DFT results

compound	space group	case	theory	remark	overall reaction energy per atom removed [eV]
ScF₃(100), fivefold site	-	reaction Sc* + 3 F* + Hdmae(g) → Sc vacancy + ScF2(dmae)(g) + HF(g) (dmae = 2-dimethylaminoethoxide) at a top Sc atom (originally bonded to 5 F), in-plane supercell area: 1.62 nm2	r²SCAN+rVV10	this method missed its lab check on which materials etch; includes a rearrangement of the surface; the vacancy's form may be peculiar to r2SCAN+rVV10	4.91
non-crystalline HfOF₂	-	reaction Hf* + 4 F* + Hacac(g) → Hf vacancy + HfF3(acac)(g) + HF(g) at a top Hf atom (originally bonded to 6 F), in-plane supercell area: 1.39 nm2	r²SCAN+rVV10	this method missed its lab check on which materials etch; one site of one small amorphous model	2.65
(101) ZnF₂	-	reaction Zn* + 2 F* + SiCl4(g) → Zn vacancy + ZnFCl(g) + SiFCl3(g) at a top Zn atom (originally bonded to 5 F), in-plane supercell area: 1.32 nm2	ωB97M-V//r²SCAN+rVV10	r2SCAN+rVV10 missed its lab check on which materials etch	2.40
rutile SnO₂(110) fluorinated to a coverage of 9.3 F atoms/nm²	-	reaction Sn* + 4 F* + Ga(NMe2)3(g) → Sn vacancy + SnF3(NMe2)(g) + GaF(NMe2)2(g) at a top Sn atom (originally bonded to 5 O and 1 F), in-plane supercell area: 1.29 nm2	HSE06-D3(BJ)//r²SCAN+rVV10	r2SCAN+rVV10 missed its lab check on which materials etch; sensitive to the slab's thickness	5.30
(111) CdF₂	-	reaction Cd* + 2 F* + 2 HNMe2(g) → Cd vacancy + Cd(NMe2)2(g) + 2 HF(g) at a top Cd atom (originally bonded to 7 F), in-plane supercell area: 1.50 nm2	HSE06-D3(BJ)//r²SCAN+rVV10	r2SCAN+rVV10 missed its lab check on which materials etch	5.44
PbF₂(111) in the β phase	-	reaction Pb* + 2 F* + H(Me2amd)(g) → Pb vacancy + PbF(Me2amd)(g) + HF(g) (Me2amd = N,N'-dimethylacetamidinate) at a top Pb atom (originally bonded to 7 F), in-plane supercell area: 1.35 nm2	r²SCAN+rVV10	this method missed its lab check on which materials etch; may include a rearrangement of the surface; the vacancy's form may be peculiar to r2SCAN+rVV10	2.90
NiCl2(10-14) with one added NiCl2 unit	-	reaction Ni* + 2 Cl* + THF(g) → NiCl2(THF)(g) at the added Ni atom (originally bonded to 4 Cl), 1.44 nm² cell	ωB97M-V//r²SCAN+rVV10	not checked against measurements	0.38
solid CuCl	F-43m	etch reaction CuCl(s) + H2(g) → CuH(g) + HCl(g)	HSE06-D3(BJ)//r²SCAN+rVV10	only r2SCAN+rVV10 has a lab check's verdict	3.60